Simulation summary

Within r2SCAN meta-GGA, Ag₂LiPdZr₈ [I4/mmm] (shear strain of +3% between the [100] and [001] directions) is found to have a theoretical band gap of 0.00 eV.